HSE06 run on θ-alumina (C2/m), F substituting for O complexed with Ga substituting for Al, charge 0, spin 1/2, on the Al site with 4 O at a mean 1.77 Å and the O site with 3 Al at a mean 1.83 Å, about Cs symmetry, nucleus: Al with 6 O at 1.82 to 2.02 Å, 3.25 Å from the atom with the most spin, mean of 2 alike (remark: this charge is never the stable one) finished: ²⁷Al quadrupolar coupling constant = -4.98 MHz, quadrupolar asymmetry parameter ηQ = 0.84, net unpaired spin inside the atomic Voronoi polyhedron = 0.005 electrons, s-orbital spin population in the atom's PAW sphere = 0.002 electrons, atomic p spin population ρp (PAW sphere) = 0.002 electrons, Nd↑ − Nd↓ in the atom's PAW sphere = 0.001 electrons